Calculated properties

DFT (r2SCAN) predicts that Cs2Be2PtSe4 in C2/m has a computed band gap of 1.67 eV.
LDA against the same mixture predicts that hexagonal BrIrTe in P63mc (compare: mixture) has an energy in LDA above the mixture of its competing phases of 76 meV per atom.
DFT (r2SCAN) gives U2Co3Si5 in Ibam a magnetic moment of 0.00 μB per atom.
DFT (r2SCAN) gives VFe2Os in F-43m a formation energy of -0.13 eV per atom.